DFT results

At the RPBE//rev-vdW-DF2 level, the reaction Ru(CH2CHCH)* → Ru* + CH2CHCH* on Ru(0001) shows an ETS − EIS, with the adsorbed reactant as initial state of 0.39 eV.